Calculated properties

Rh3Cu6InSn2 (C2/m) by DFT (r2SCAN) → shortest distance from Rh to its first shell of neighbours 2.686 Å, longest distance from Rh to its first shell of neighbours 2.739 Å